DFT results

compound  functional  remark  adsorption energy (negative if bound) [eV]  formation energy (against CH4(g), SiH4(g), HCl(g) and H2(g)) [eV]
SiCl(CH3)3 adsorbed on the Ru (0001) facet  r²SCAN+rVV10//rev-vdW-DF2  the same calculation in rev-vdW-DF2 missed its lab check  -0.88  -1.22